{"compound": "ZrN", "space_group": "#225", "method": "PBEsol + non-self-consistent spin-orbit coupling on rescaled r2SCAN geometries", "remark": "not checked against measurements", "bulk Sharvin conductance per unit area in the [12̄1] direction at 300 K [×10¹⁵ S/m²]": 1.15}